First-principles data

crystal, space group, theory, volume [Å³ per atom]
Ba8CaB6N12, Pm-3m, DFT-r2SCAN, 18.4